[r2SCAN+rVV10 on rev-vdW-DF2 geometries] Sr adatom on free-standing 1L 1H-TaS2 with one top-face S atom exchanged for O (remark: not checked against measurements; noisy, as this method makes the sheet falsely magnetic): Ea for penetration of the sheet from above, from the landing site = 4.35 eV, through-sheet diffusion barrier from below, starting at the landing site = 3.74 eV
[RPBE on r2SCAN+rVV10 geometries] lone lithium (Li) atom on free-standing pristine monolayer 1H-WSe2, lattice stretched 6% in both in-plane directions (remark: not checked against measurements): penetration barrier through the sheet from the landing site = 2.25 eV
[rev-vdW-DF2 on r2SCAN+rVV10 geometries] one Nb atom on free-standing monolayer 1T-HfS2 with two S vacancies, one in each face and as close as they can be (remark: not checked against measurements): penetration barrier through the sheet from the landing site = 1.76 eV
[HSE06+rVV10 on r2SCAN+rVV10 geometries] one Sc atom on free-standing monolayer 1T-TiS2 with one S vacancy in the upper face (remark: not checked against measurements; a trap on the path costs more to leave): Ea for penetration of the sheet from above, from the landing site = 1.30 eV, through-sheet diffusion barrier from below, starting at the landing site = 1.82 eV
[RPBE on r2SCAN+rVV10 geometries] one Re atom on free-standing monolayer 1H-MoTe2 with one Te vacancy in the upper face (remark: not checked against measurements; the top is a crossing of two electronic states; from below, a trap on the path costs more to leave; assumes that the spin changes freely; this method shows no barrier at that structure): through-sheet diffusion barrier from below, starting at the landing site = -0.15 eV
[HSE06+rVV10 on r2SCAN+rVV10 geometries] one In atom on free-standing pristine graphene, at 4% biaxial tension (remark: not checked against measurements): penetration barrier through the sheet from the landing site = 10.64 eV
[HSE06+rVV10 on r2SCAN+rVV10 geometries] lone indium (In) atom on free-standing pristine monolayer 1H-MoS2, lattice stretched 2% in both in-plane directions (remark: not checked against measurements): penetration barrier through the sheet from the landing site = 5.10 eV
[rev-vdW-DF2 on r2SCAN+rVV10 geometries] one Sc atom on free-standing graphene with a six-atom hole (one ring) whose 6 rim atoms each carry one F (remark: not checked against measurements; a trap on the path costs more to leave; leaving the opening costs more): penetration barrier through the sheet from the landing site = 0.24 eV